Calculated properties

Formula	Space group	System	Theory	Remark	Overall ΔE per removed atom [eV]
fluorinated (-111)-oriented slab of monoclinic ZrO2 with 18.0 × 10¹⁴ fluorine atoms per cm²	-	reaction Zr* + 4 F* + 2 Sn(acac)2(g) → Zr vacancy + ZrF2(acac)2(g) + 2 SnF(acac)(g) at a top Zr atom (originally bonded to 6 F; already out on the surface, 6.4 Å from its lattice site), restructured surface, 1.33 nm² supercell	ωB97M-V//r2SCAN+rVV10	r2SCAN+rVV10 missed its lab check on which materials etch; the last uptake includes an O atom's return to its site; the surface has many rebuilt forms, and lower ones may exist; the surface is metastable, as it has a lower form	1.64
Cu2O in its bulk form	Pn-3m	etch reaction 1/2 Cu2O(s) + HCl(g) + 2 PMe3(g) → CuCl(PMe3)2(g) + 0.5 H2O(g)	rev-vdW-DF2//r2SCAN+rVV10	only r2SCAN+rVV10 has a lab check's verdict	-1.56
bulk MnCl2	R-3m	etch reaction MnCl2(s) + H2(g) → MnHCl(g) + HCl(g)	r2SCAN+rVV10	-	4.04
PbF2 in its bulk form	Fm-3m	etch reaction PbF2(s) + H(Me2amd)(g) → PbF(Me2amd)(g) + HF(g) (Me2amd = N,N'-dimethylacetamidinate)	RPBE//r2SCAN+rVV10	only r2SCAN+rVV10 has a lab check's verdict	1.70
GaF3(01-12) at its fivefold site	-	reaction Ga* + 3 F* + 2 CH3SH(g) → Ga vacancy + GaF(SCH3)2(g) + 2 HF(g) at a top Ga atom (originally bonded to 5 F), 2.01 nm² cell	r2SCAN+rVV10	this method missed its lab check on which materials etch	4.33
β-ZrF4 (-111) surface	-	reaction Zr* + 4 F* + 4 SiI4(g) → Zr vacancy + ZrI4(g) + 4 SiFI3(g) at a top Zr atom (originally bonded to 6 F), simulation cell with a 1.80 nm² cross-section parallel to the surface	RPBE//r2SCAN+rVV10	r2SCAN+rVV10 missed its lab check on which materials etch	-0.01
LaCl3 in its bulk form	P63/m	etch reaction LaCl3(s) + 3 HBr(g) → LaBr3(g) + 3 HCl(g)	HSE06-D3(BJ)//r2SCAN+rVV10	only r2SCAN+rVV10 has a lab check's verdict	3.43
(11-20)-oriented α-AlF3	-	reaction Al* + 3 F* + 2 NH3(g) → Al vacancy + AlF3(NH3)2(g) at a top Al atom (originally bonded to 5 F), simulation cell with a 1.39 nm² cross-section parallel to the surface	rev-vdW-DF2//r2SCAN+rVV10	not checked against measurements	0.97
ScF3(100) at its fivefold site	-	reaction Sc* + 3 F* + 3 HNMe2(g) → Sc vacancy + Sc(NMe2)3(g) + 3 HF(g) at a top Sc atom (originally bonded to 5 F), simulation cell with a 1.62 nm² cross-section parallel to the surface	HSE06-D3(BJ)//r2SCAN+rVV10	r2SCAN+rVV10 missed its lab check on which materials etch; includes a rearrangement of the surface; the vacancy's form may be peculiar to r2SCAN+rVV10	9.75
fluorinated α-Al2O3(0001) with 10.2 F/nm²	-	reaction Al* + 3 F* + 3 Hacnac(g) → Al vacancy + Al(acnac)3(g) + 3 HF(g) (acnac = 4-iminopent-2-en-2-olate) at a top Al atom (originally bonded to 3 F and 3 O), restructured surface, 1.37 nm² supercell	RPBE//r2SCAN+rVV10	r2SCAN+rVV10 missed its lab check on which materials etch; the surface has many rebuilt forms, and lower ones may exist	3.34
Cl-covered monoclinic HfO2(-111), 9.2 Cl atoms/nm²	-	reaction Hf* + 4 Cl* + 2 PF3(g) → Hf vacancy + HfCl4(PF3)2(g) at a top Hf atom (originally bonded to 4 O and 3 Cl), simulation cell with a 1.31 nm² cross-section parallel to the surface	ωB97M-V//r2SCAN+rVV10	not checked against measurements; includes the strain of a crowded layer; may include a rearrangement of the surface	1.37
bulk Ni	Fm-3m	etch reaction Ni(s) + 2 Htfac(g) → Ni(tfac)2(g) + H2(g) (tfac = trifluoroacetylacetonate)	rev-vdW-DF2//r2SCAN+rVV10	only r2SCAN+rVV10 has a lab check's verdict; another spin state is close in energy	0.50
(-111) HfF4 surface	-	reaction Hf* + 4 F* + 4 C2H6(g) → Hf vacancy + Hf(C2H5)4(g) + 4 HF(g) at a top Hf atom (originally bonded to 6 F), simulation cell with a 1.78 nm² cross-section parallel to the surface	ωB97M-V//r2SCAN+rVV10	r2SCAN+rVV10 missed its lab check on which materials etch	12.90
CuCl in its bulk form	F-43m	etch reaction CuCl(s) + 2 pyridine(g) → CuCl(py)2(g) (py = pyridine)	rev-vdW-DF2//r2SCAN+rVV10	only r2SCAN+rVV10 has a lab check's verdict	-0.20
bulk ZnF2	P42/mnm	etch reaction ZnF2(s) + DME(g) → ZnF2(DME)(g) (DME = 1,2-dimethoxyethane)	RPBE//r2SCAN+rVV10	only r2SCAN+rVV10 has a lab check's verdict	0.80
SnF4 in its bulk form	I4/mmm	etch reaction SnF4(s) + 2 Hdmae(g) → SnF2(dmae)2(g) + 2 HF(g) (dmae = 2-dimethylaminoethoxide)	HSE06-D3(BJ)//r2SCAN+rVV10	only r2SCAN+rVV10 has a lab check's verdict	0.60
InF3(01-12)	-	reaction In* + 3 F* + 3 H2O(g) → In vacancy + In(OH)3(g) + 3 HF(g) at a top In atom (originally bonded to 6 F), 1.17 nm² cell	rev-vdW-DF2//r2SCAN+rVV10	r2SCAN+rVV10 missed its lab check on which materials etch	5.08
fluorinated rutile SnO2 (110) facet with 9.3 × 10¹⁴ F atoms/cm²	-	reaction Sn* + 4 F* + 4 CF3COOH(g) → Sn vacancy + Sn(CF3COO)4(g) + 4 HF(g) at a top Sn atom (originally bonded to 5 O and 1 F), simulation cell with a 1.29 nm² cross-section parallel to the surface	HSE06-D3(BJ)//r2SCAN+rVV10	r2SCAN+rVV10 missed its lab check on which materials etch; sensitive to the slab's thickness	5.64
(10-14) MgCl2 surface	-	reaction Mg* + 2 Cl* + CH3COOH(g) → Mg vacancy + MgCl(CH3COO)(g) + HCl(g) at a top Mg atom (originally bonded to 5 Cl), simulation cell with a 1.56 nm² cross-section parallel to the surface	RPBE//r2SCAN+rVV10	r2SCAN+rVV10 missed its lab check on which materials etch	1.81
Y2O3 in its bulk form	Ia-3	etch reaction 1/2 Y2O3(s) + 3 Hacnac(g) → Y(acnac)3(g) + 1.5 H2O(g) (acnac = 4-iminopent-2-en-2-olate)	r2SCAN+rVV10	-	0.79
CaF2(111)	-	reaction Ca* + 2 F* + 2 H(Me2amd)(g) → Ca vacancy + Ca(Me2amd)2(g) + 2 HF(g) (Me2amd = N,N'-dimethylacetamidinate) at a top Ca atom (originally bonded to 7 F), 1.52 nm² cell	rev-vdW-DF2//r2SCAN+rVV10	r2SCAN+rVV10 missed its lab check on which materials etch	6.64
LiF in its bulk form	Fm-3m	etch reaction LiF(s) + 2 PEt3(g) → LiF(PEt3)2(g)	HSE06-D3(BJ)//r2SCAN+rVV10	only r2SCAN+rVV10 has a lab check's verdict	1.57
(010) YF3 surface	-	reaction Y* + 3 F* + 2 SiBr4(g) → Y vacancy + YFBr2(g) + 2 SiFBr3(g) at a top Y atom (originally bonded to 8 F), simulation cell with a 1.66 nm² cross-section parallel to the surface	RPBE//r2SCAN+rVV10	r2SCAN+rVV10 missed its lab check on which materials etch	2.66